Calculated properties

When Ta(CH3)3Cl2* + H* → Ta(CH3)2Cl2* + CH4* on the N-terminated ε-TaN(10-11) surface is calculated with rev-vdW-DF2 (remark: a lower path, on which other bonds change too, may exist; a much lower path may exist), the Ta-C distance in the transition state (breaking bond) is 2.34 Å, the C-H distance in the transition state (forming bond) is 1.51 Å, the magnitude of the transition state's imaginary frequency (rigid slab) is 969 cm-1, the net Bader charge on the adsorbate in the transition state is -0.49 e and the zero-point correction to the forward barrier is -0.03 eV. When the reaction Ta(CH3)Br4* → TaBr4* + CH3* on Al-terminated Al3Ta(110) is calculated with rev-vdW-DF2, the Ta-C distance in the transition state (breaking bond) is 3.16 Å, the magnitude of the transition state's imaginary frequency (rigid slab) is 52 cm-1, the net Bader charge on the adsorbate in the transition state is -2.27 e and the zero-point correction to the forward barrier is -0.02 eV.